Calculated properties

We ran PW91 on zinc-blende Sn0.5Ge0.5 and found that its calculated bandgap is 0.00 eV.
When the (100) surface of PtPdGeSi in Pmn21 (5.4 Å film) is calculated with LDA, the DOS near EF (about ±0.2 eV) is 0.447 states/eV per atom.